HSE06 run on CoAl3 (P42/mnm), (100) surface, 12.4 Å film finished: calculated band gap Eg = 0.00 eV